Computed values

DFT-r2SCAN run on cadmium aluminum indium sulfide (Cd2AlIn3S8) in R-3m, rhombohedral finished: formation enthalpy = -0.90 eV per atom
DFT-r2SCAN run on intermetallic Ta4MoIr3 in I4/mmm, tetragonal finished: formation enthalpy = -0.40 eV per atom
DFT-PBEsol run on titanium vanadium chromium nitride (TiVCr2N4) in Pmmm, orthorhombic, at 6 GPa finished: DOS within ~0.2 eV of EF = 0.501 states/eV per atom, spin polarization P close to the Fermi level = -9.23 %, max. atomic spin moment ms = 2.173 μB
MACE-MPA-0 (machine-learned potential) run on ruthenium cobalt nickel silicide (RuCo2Ni2Si10) in R3m, rhombohedral finished: bulk elastic modulus = 171 GPa
PBEsol+DMFT run on intermetallic MnNi3Co3Pt in P4mm, tetragonal finished: largest long-lived d-shell local moment in the paramagnetic state = 3.434 μB, max. instantaneous d moment = 3.627 μB
DFT-PBEsol run on intermetallic Ti6NbAl5 in P2/m, monoclinic, +3% shear strain between [100] and [010] finished: DOS within ~0.4 eV of EF = 0.839 states/eV per atom, strain energy = 4.006 meV atom⁻¹, tangential stress = 2.692 GPa
SevenNet-0 (machine-learned potential) run on calcium cobalt antimonide (CaCoSb2) in P4/nmm, tetragonal finished: formation enthalpy = -0.46 eV per atom
r²SCAN-L run on intermetallic Cr3Pt4 in I4/mmm, tetragonal finished: mean atomic volume = 13.9 Å^3/atom
HSE06+D3 run on C6H11NO2 in Pna2_1, orthorhombic, at 8 GPa finished: calculated smallest valence-to-conduction band gap at the same k-point = 6.311 eV
HSEsol run on rubidium potassium sodium arsenide (RbKNaAs) in P6_3mc, hexagonal, on the lattice of RbKNaSb finished: calculated band gap Eg = 0.37 eV
DFT-PBEsol run on intermetallic Mg7Zn in P-6m2, hexagonal, +1% uniaxial strain along [1-100] finished: lattice parameter a = 6.269 Å, cell parameter along the c axis = 5.016 Å, theoretical density = 2.305 g/cm3, average nearest-neighbor distance ⟨dNN⟩ = 3.069 Å, shortest Mg–X distance (X in the first shell) = 3.041 Å, largest Mg–ligand distance in the first coordination shell = 3.210 Å
TM run on Cl2GaI2Y in P-1, triclinic, +1% biaxial strain in the (001) plane finished: calculated band gap Eg = 1.78 eV
AM05 run on Cd3GeO in Pm-3m, on the lattice of Ca3GeO finished: DOS within ~0.2 eV of EF = 0.411 states/eV per atom
SevenNet-l3i5 (machine-learned potential) run on intermetallic Sc3NiGa2Al3 in P-62m, hexagonal finished: formation enthalpy = -0.66 eV per atom
DFT-HSE06 run on intermetallic Ti5Ru3 in P4/mmm, tetragonal, +2.4% biaxial strain in the (100) plane, other dimensions held finished: DOS within ~0.2 eV of EF = 0.546 states/eV per atom
DFT-r2SCAN run on Pt8Cu in I4/mmm finished: formation enthalpy = -0.06 eV per atom
DFT (LDA) run on intermetallic Co4Pd in R-3m, rhombohedral, no spin finished: DOS within ~0.2 eV of EF = 2.344 states/eV per atom
PBEsol+DMFT run on NbPtSTe3 in P3m1, trigonal finished: largest long-lived d-shell local moment in the paramagnetic state = 0.421 μB, max. instantaneous d moment = 1.780 μB, m*/m_band = 1.236
optB88-vdW run on titanium indium bromide (TiInBr6) in R-3, rhombohedral finished: DOS within ~0.2 eV of EF = 0.346 states/eV per atom
RPA@r²SCAN run on CaMnF6 in C2/m finished: total energy with respect to the R-3 structure = 5.91 meV atom⁻¹
HSE06+D3 run on C4H8N2O2Se in P-1, -1.5% uniaxial strain along [010] finished: lattice parameter a = 5.959 Å, lattice parameter b = 7.024 Å, cell parameter along the c axis = 8.648 Å, theoretical density = 1.936 g/cm3, average nearest-neighbor distance ⟨dNN⟩ = 1.168 Å, shortest Se–X distance (X in the first shell) = 1.889 Å
PET-OMAD-S (machine-learned potential) run on Nb5Al3C in P63/mcm finished: bulk elastic modulus = 146 GPa
DFT-PBEsol run on strontium lithium palladium antimonide (Sr2LiPd4Sb3) in P-4m2, tetragonal finished: formation enthalpy = -0.80 eV per atom
r²SCAN+D3(BJ)-ATM+SOC run on C8H8O2Te2 in P-1, triclinic, at 6 GPa finished: DOS within ~0.4 eV of EF = 0.081 states/eV per atom
DFT-HSE06 run on MoS2 in R-3m finished: calculated band gap Eg = 0.00 eV
evGW0@r²SCAN run on CsAgCdS2 in I-4m2 finished: threshold energy for strong absorption (10 per micrometer) = 3.488 eV, reflectivity R(λ = 589 nm) = 16.21 %, 589 nm refractive index = 2.348, extinction coefficient κ (λ = 589 nm) = 0.000, 193 nm refractive index = 2.424, extinction coefficient κ (λ = 193 nm) = 1.125
DFT-HSE06 run on Si in C2/m, +2.4% biaxial strain in the (010) plane finished: lattice parameter a = 14.18 Å, lattice parameter b = 3.805 Å, cell parameter along the c axis = 6.482 Å, theoretical density = 2.149 g/cm3, average nearest-neighbor distance ⟨dNN⟩ = 2.367 Å, shortest Si–X distance (X in the first shell) = 2.342 Å [measured: unstrained Si (α): density = 2.33 g/cm³ (298 K)]
GW (G0W0@r²SCAN) run on Fe2P2O7 in C2/m, +0.5% uniaxial strain along [010] (remark: doubtful: this method may have relaxed the cell to another structure than the given one) finished: calculated band gap Eg = 2.67 eV
SevenNet-0 (machine-learned potential) run on intermetallic NbRuMo4 in Cmmm, orthorhombic finished: Hill shear modulus = 40.29 GPa, VRH-averaged elastic modulus E = 114.5 GPa, Poisson's ratio (Voigt–Reuss–Hill average) = 0.421, vL (polycrystal) = 5.439 km s⁻¹, transverse wave speed cT in a polycrystalline solid = 2.004 km s⁻¹, Debye temperature derived from elastic moduli = 269.1 K
r²SCANh run on nickel tantalum bromide (NiTa2Br12) in P-1, triclinic finished: calculated band gap Eg = 2.34 eV
DFT (LDA) run on YPd2Al3 in P6/mmm (remark: doubtful: it includes the strain energy of another functional's geometry) finished: formation enthalpy = -0.88 eV per atom
r²SCAN+D3(BJ) run on TiSeHBr in R3m, on the lattice of HfSeHBr finished: bulk elastic modulus = 24 GPa